DFT results

HSE06 hybrid DFT gives In_Hf defect near the interface between amorphous HfO$_{2}$ and the amorphous In$_{3}$GaZn$_{2}$O$_{8}$ beneath it (site in the amorphous HfO$_{2}$ film, 2.1 Å off interface 1, CN = 8 (O)) (remark: one site in one model; a metastable level; involves a charge at which the stack's own anions bond to each other; this method missed its lab check) a transition level above valence band of amorphous In3GaZn2O8 (+1/0) of 1.25 eV, a transition level below conduction band of amorphous In3GaZn2O8 (+1/0) of 1.01 eV, a transition level above valence band of amorphous HfO2 (+1/0) of 1.68 eV and a transition level below conduction band of amorphous HfO2 (+1/0) of 3.87 eV.